Formula; Symmetry; System; Theory; Remark; Result; lab value
hexagonal CuCo3; P-6m2, No. 187; [1-100]–[0001] shear strain: +2.25%; PBEsol; -; "density of states within about 0.2 eV of the Fermi energy 1.032 states/eV per atom; average band velocity magnitude at E_F 2.740 10⁵ m/s; spin polarisation in the vicinity of the Fermi level -67.13 %; highest spin moment of any atom 1.652 μB; ΔE vs. the undeformed cell 1.212 meV/atom; shear stress 1.666 GPa"; -
AuCdSb; F-43m; -1.2% uniaxial strain along [001]; PET-OMat-S (machine-learned potential); -; average volume per atom 25.1 Å3/atom; -
Zr4N4Cl3Br; -; two-dimensional structure; PBE; doubtful; conduction band minimum below the vacuum level 4.64 eV; -
monoclinic Zr2N2O; P2_1/m, No. 11; biaxial ε_∥ = -1.5%, (001) plane; PBE; -; "ΔE vs. the undeformed cell 7.282 meV/atom; average in-plane stress (tensile positive) -6.046 GPa"; -
InAl3C3; P-6m2; -; PW91; doubtful: it includes the strain energy of another functional's geometry; enthalpy of formation 0.26 eV/atom; -
tetragonal Ti2Mo2CN; I-4m2, No. 119; external pressure of 12 GPa; PBEsol; -; average volume per atom 11.7 Å3/atom; -
orthorhombic HfSiCSn; Pmm2, No. 25; -; rev-vdW-DF2; -; "density of states within about 0.2 eV of the Fermi energy 0.711 states/eV per atom; average band velocity magnitude at E_F 3.411 10⁵ m/s"; -
MgO; -; -; rSCAN; -; calculated lowest direct band-gap energy E_dir 5.211 eV; band gap = 8.0 eV (rock-salt, approximate value)
monoclinic GaAlSb2; Cm, No. 8; -; PET-OMAD-S (machine-learned potential); -; bulk modulus K 57 GPa; -
SnO; -; sheet, -2% biaxial strain in its plane; PBE; -; "⟨d_NN⟩ 2.236 Å; thickness t measured between outermost atomic centres 2.405 Å; shortest O–neighbor distance in the first coordination shell 2.236 Å; distance from oxygen to the furthest atom in its first coordination sphere 2.236 Å"; -
orthorhombic Ti2TaNbRu4; Pmmm, No. 47; -; PET-MAD-S 1.6 (machine-learned potential); -; "G_Hill 73.91 GPa; VRH-averaged elastic modulus E 192.9 GPa"; -
Hf3CN2; C2/m; -3% biaxial strain in the (001) plane; r2SCAN; -; "density of states within about 0.4 eV of the Fermi energy 0.231 states/eV per atom; ΔE vs. the undeformed cell 47.09 meV/atom; average in-plane stress (tensile positive) -22.35 GPa"; -